Simulation summary

r2SCAN+D3(BJ)-ATM predicts that barium zinc oxide (BaZnO2) in Cmcm has a static dielectric constant of 16.7. DFT (PBEsol) gives Mg3Te2S in Cc a static dielectric constant of 7.9. DFT (PBEsol) predicts that Cs2Na2Mg4SbAs3 in I4mm (remark: doubtful) has a static dielectric constant of 13.7. DFT (r2SCAN) gives W2InScN6 in Pm a static dielectric constant of 24.0. DFT (PBEsol) gives Li5H4F in R-3m a static dielectric constant of 12.4. DFT (r2SCAN) predicts that Ga4ZnP4S in R3m (+1% biaxial strain in the (11-20) plane) has a static dielectric constant of 11.1. DFT (r2SCAN) gives ZnCdMg2Te4 in Pmm2 (+1.12% shear strain between [010] and [100]) a static dielectric constant of 8.9. DFT (PBEsol) gives Ca3Na3AsSb2 in P-62m (remark: doubtful) a static dielectric constant of 19.1. r2SCAN+D3(BJ) gives CaSbO2Cl in P21/m a static dielectric constant of 12.1. DFT (PBEsol) predicts that Ag2VAsO6 in P-1 (remark: doubtful) has a static dielectric constant of 15.4. DFT (PBEsol) predicts that LuY3O6 in P3m1 has a static dielectric constant of 19.8. DFT (PBEsol) predicts that Sc2MgO4 in Imma has a static dielectric constant of 13.3. DFT (PBEsol) predicts that Ga2S2Te in I41md (+1.5% uniaxial strain along [100]) has a static dielectric constant of 9.5. DFT (r2SCAN) gives Zn4Mg4Se3S5 in P1 a static dielectric constant of 7.7. When unstrained BaO (rocksalt, Fm-3m) is measured, the static permittivity is 34. DFT (PBEsol) gives B8 baria (-1.2% uniaxial strain along [1-100]) a static dielectric constant of 26.1. DFT (PBEsol) predicts that Rb2PdAsP in P21/m (remark: doubtful) has a static dielectric constant of 12.4. DFT (PBEsol) predicts that Mg2Cs2AsSb in P4mm (remark: doubtful) has a static dielectric constant of 12.8. DFT (PBEsol) predicts that ScAg2NaCl6 in R3 has a static dielectric constant of 10.0. DFT (r2SCAN) gives Zn2Mg3Se5 in I-4m2 (+3% uniaxial strain along [110]) a static dielectric constant of 7.9. DFT (PBEsol) predicts that LaRb3Br6 in R-3 has a static dielectric constant of 5.9. DFT (r2SCAN) predicts that Al5As2P3 in R3m (+1.5% biaxial strain in the (0001) plane, other dimensions held) has a static dielectric constant of 10.0. DFT (r2SCAN) gives Cd4SSe2Te in I-4 (remark: doubtful) a static dielectric constant of 10.2. DFT (PBEsol) gives SnCdLi2Se2Te2 in C2 (remark: doubtful) a static dielectric constant of 10.6. DFT (PBEsol) gives LiCsI2 in P4/nmm (+3% uniaxial strain along [001], other dimensions held) a static dielectric constant of 8.7.